DFT-r2SCAN gives migration of the Sn interstitial in 4H-silicon carbide (P63mc) (path: the lowest for long-range travel within one plane, charge 0) (remark: depends on the cell's size; not checked against measurements) a lowest principal value of the elastic dipole difference, saddle point minus orientation-averaged ground state (positive = expansive) of -19.1 eV, a second-largest eigenvalue of the migration dipole tensor P_sad − ⟨P_gs⟩, ground state averaged over its orientations, positive sign for dilation of -12.3 eV and a max. principal value of the migration dipole tensor, transition state minus orientational average of the ground state (> 0 for expansion) of 33.9 eV.